DFT results

Crystal & Symmetry & System & Method & Result \\
\hline
AgTaS2 & P63mc & - & r²SCAN+rVV10 & net magnetic moment μ 0.00 μB/atom \\
trigonal copper tin antimonide (Cu4Sn3Sb) & P3m1, #156 & element: Sn & r²SCAN+rVV10 & span of ¹¹⁹Sn chemical isomer shifts among the tin sites 0.13 mm/s; ¹¹⁹Sn Mössbauer quadrupole splitting ΔEQ 0.82 mm/s \\
TiCuGaGe & Pmmm & (100) surface & r2SCAN meta-GGA & surface formation energy 1.15 J/m^2 \\
tetragonal Zn4N2BrCl & I-42m, #121 & - & r2SCAN meta-GGA & G 32 GPa; Young's modulus of elasticity 84 GPa \\
FeAlB & Cmcm & - & r2SCAN meta-GGA & mean atomic volume 10.1 Å³/atom \\
smithsonite (zinc carbonate) & - & - & G0W0 with the Bethe-Salpeter equation (from r²SCAN) & lowest G₀W₀-BSE excitation energy at Q = 0 6.13 eV; calculated excitonic binding energy entering the optical bandgap 1.76 eV \\
Ir3B & P63/mmc & - & r2SCAN meta-GGA & mean atomic volume 12.4 Å³/atom \\
rhombohedral KHf2ZrC2O2 & R-3m, #166 & - & r2SCAN meta-GGA & net magnetic moment μ 0.00 μB/atom \\
chalcopyrite silver indium telluride & - & neutral missing Ag atom (v_Ag), in the silver-rich limit & r²SCAN+rVV10 & defect formation energy 0.43 eV \\
tetragonal yttrium nickel copper carbide (Y2NiCuC2) & I4/mmm, #139 & - & DFT (PBEsol) & B0 136 GPa \\
tetragonal Sc3Hf6Co8 intermetallic & I4/mmm, #139 & - & r2SCAN meta-GGA & net magnetic moment μ 0.37 μB/atom \\
MnNi2Ag3 & Fd-3m & - & r2SCAN meta-GGA & G 48 GPa; Young's modulus of elasticity 127 GPa \\